First-principles data

crystal, system, method, remark, result
CH2C(C)CH* → CH2C(C)C* + H* on Ru(0001), -, RPBE//rev-vdW-DF2, not checked against measurements, reaction energy (each species adsorbed separately) 0.33 eV
the reaction Al(N(CH3)2)2(Me-amd)* → Al(N(CH3)2)2* + Me-amd* on Al/Co-terminated CoAl(110), "Me-amd: N,N'-dimethylacetamidinate", r²SCAN+rVV10//rev-vdW-DF2, this method puts whole depositions too far uphill; the slab's lower magnetic state isn't used, reaction energy (each species adsorbed separately) -0.52 eV
NiAl(110) with 4.3 F per nm² on its terrace, "etch step *AlF2 + *F → AlF3(g) (the Al is an adatom, and takes F from the terrace), 0.92 nm² cell", RPBE//r²SCAN+rVV10, not checked against measurements, "reaction energy (to the separated products) 0.12 eV; reaction energy (to the adsorbed products, before desorption) -0.77 eV; desorption energy of the gaseous product 0.89 eV; reaction energy (to the adsorbed product in its lowest form found) -1.10 eV; desorption energy of the gaseous product (from its lowest adsorbed form found) 1.22 eV"
(0001) face of 4H-SiC with a single hydrogen atom on every outermost silicon, "reaction Si-H* + MoO2Cl2 → Si-MoO2Cl* + HCl, lateral cell area: 0.98 nm²", HSE06-D3(BJ)//r²SCAN+rVV10, not checked against measurements; on the hexagonally stacked one of this polytype's two terraces, reaction energy (from the separated reactants to the adsorbed products) 0.57 eV; reaction energy (from the separated reactants to the separated products) 0.84 eV; desorption energy of the gaseous product 0.27 eV
clean Si(001)-2×1, "reaction NH3(g) → NH2* + H* (dissociative adsorption) at neighbouring atoms of two dimers in one row (bare Ge and bare Ge), 2.36 nm² cell", r²SCAN+rVV10, "not checked against measurements; a state with two lone dangling bonds may have a lower, spin-polarized form", reaction energy (from the separated reactants to the product) -0.98 eV
"Rh(CH2CHCH2)(CO)2* -> Rh(CH2CHCH)(CO)2* + H* on RhSi(011) with the MnP structure, Si-terminated, in the b < a < c setting", -, RPBE//rev-vdW-DF2, this method puts whole depositions too far uphill, reaction energy (each species adsorbed separately) -0.04 eV
methylated amorphous SiO2 with 2.8 × 10¹⁴ Si-CH3/cm² and 1.4 × 10¹⁴ OH/cm² (SiOCH model), "reaction BuPO3H2 → O2P(OH)Bu* + H* (by O-H scission, opening one of the surface's Si-O bonds; BuPO3H2 = butylphosphonic acid), lateral cell area: 1.45 nm²", ωB97M-V//r²SCAN+rVV10, not checked against measurements; one patch of a glass that a learned potential made; the slab may have a lower form, reaction energy (from the separated reactants to the adsorbed products) -0.61 eV
OH-terminated amorphous Al2O3 (7.2 OH nm⁻²), "reaction O-H* + RuCpEt(CO)2 → O-RuEt(CO)2* + CpH (RuCpEt(CO)2 = dicarbonyl(cyclopentadienyl)(ethyl)ruthenium), lateral cell area: 1.11 nm²", r²SCAN+rVV10, not checked against measurements; one patch of a glass that a learned potential made; the slab has a lower form, reaction energy (from the separated reactants to the adsorbed products) -0.44 eV; reaction energy (from the separated reactants to the separated products) -0.25 eV; desorption energy of the gaseous product 0.18 eV
clean (110) facet of Mo, "reaction [C2H5O]* + Mo(cht)(CO)3 → [C2H5O]Mo(cht)(CO)2* + CO (Mo(cht)(CO)3 = tricarbonyl(cycloheptatriene)molybdenum) at a full inhibitor layer of ethanol (bound by EtOH → C2H5O* + ½ H2; 5.9 per nm²), less one molecule per cell,, lateral cell area: 1.54 nm²", r²SCAN+rVV10, not checked against measurements; the reference layer relaxed to a lower form; the separated products may be too high, reaction energy (from the separated reactants to the separated products) 0.83 eV
amorphous HfSiO4, "reaction Si-O + H2 → Si-H + H-O of one molecule with one Si-O bond, at one 1.62 Å bond picked for a low transition state, with the attacked Si bonded to 4 O, and the leaving O to 1 Si and 2 Hf at angles of 98° and 155° to the bond", r²SCAN on r²SCAN+rVV10 geometries, the same calculation in r2SCAN+rVV10 missed its lab check on reaction energies; a learned potential made the glass; other bonds change too; the search is unsure in glasses with a metal; the attacked bond doesn't fully break, "reaction energy (from the free gas and the empty glass, negative if favourable) 0.87 eV"
β-Mo2N(001) surface reaction H2O(ad) + Br(ad) → HBr(ad) + OH(ad) (Mo/N termination), -, RPBE//rev-vdW-DF2, not checked against measurements, reaction energy (each species adsorbed separately) 1.47 eV
(111) surface of rhodium carrying 1.0 F per nm² on the terrace, "etch step *RhF + *F → RhF2(g) (the Rh is an adatom, and takes F from the terrace), lateral cell area of 0.99 nm²", RPBE//r²SCAN+rVV10, not checked against measurements; its electronic state is in doubt; r2SCAN+rVV10's magnetism here may be an artefact; the open-shell product is less sure, reaction energy (to the separated products) 1.96 eV; desorption energy of the gaseous product 2.10 eV